Q: What does r²SCAN give for scandium indium yttrium nitride (ScIn2YN4) (space group Pmm2)?
A: The directionally averaged hole effective mass (harmonic mean) is 1.296 m₀.

Q: What does AM05 give for Sr2WAgO6 (space group C2/m) (+2.4% uniaxial strain along [001])?
A: The density of states within about 0.2 eV of the Fermi energy is 0.325 states/eV per atom.

Q: What does r2SCAN+D3(BJ) give for mercury(II) sulfide (HgS) (space group P63/mmc)?
A: The mass density is 9.064 g/cm³, the mean nearest-neighbour distance is 2.774 Å, the lattice parameter along the a axis is 3.857 Å, the lattice constant c is 6.615 Å and the minimum Hg–neighbor distance d_min is 2.774 Å.
In the lab, HgS (phase not stated) shows a density of 7.73 g/cm³.

Task: estimate the LDA result for C8H2Cl4O4 (space group C2/m) (at 4.5 GPa) (remark: doubtful).
Answer: directionally averaged hole effective mass (harmonic mean) 2.962 m₀

Task: estimate the GGA-PBEsol result for cobalt nickel germanide (CoNi2Ge4) (space group R-3m).
Answer: mean atomic volume 14.1 A^3/atom

Task: estimate the PET-OMat-S (machine-learned potential) result for iron platinum aluminum carbide (Fe2PtAlC) (space group P4/mmm).
Answer: formation enthalpy -0.11 eV/atom

Q: What does HSE give for the Fe-Al compound Fe2Al3 (space group P-3m1) (remark: not the ground state; doubtful: it includes the strain energy of another functional's geometry)?
A: The formation enthalpy is -0.07 eV/atom.

Q: What does r²SCAN give for Sc4Te3Se (space group Cmmm) (+1.2% uniaxial strain along [100])?
A: The distance from scandium to the furthest atom in its first coordination sphere is 3.138 Å and the strain averaged over the two transverse directions is -0.415 %.

Q: What does LDA give for mercury magnesium telluride (HgMgTe2) (space group P3m1)?
A: The formation enthalpy is -0.49 eV/atom.

Task: estimate the PET-OMat-S (machine-learned potential) result for the Gd-Pd-In compound Gd2Pd6In (space group P-3m1) (ε_[0001] = +1.5%, uniaxial).
Answer: mean atomic volume 19.6 A^3/atom

Q: What does PET-OMAD-S (machine-learned potential) give for Pb4Sn3S6Se (space group Cm)?
A: The lowest Γ-point phonon frequency excluding acoustic modes (imaginary reported as negative) is 33.41 cm-1.

Task: estimate the HSE06+D3 result for MnO3Cl (space group Cmc21).
Answer: calculated Eg (direct) 3.243 eV